Simulation summary

With DFT (r2SCAN), we obtain for RbPO₃ (rubidium metaphosphate) (No. 63) a net moment of 0.0 μB/atom.
Calculations on Co₅Ni (112̄0) (No. 164) with DFT (r2SCAN) yield a surface energy of 2.4 J/m2.
Calculations on YZrIrO6 (Pca21) with hybrid DFT (HSE06) yield an energy of formation of -2.5 eV/atom.
Calculations on MnFe3F10 (C2/m) with r2SCAN+U yield a shear modulus of 34 GPa and a Young's modulus of 88 GPa.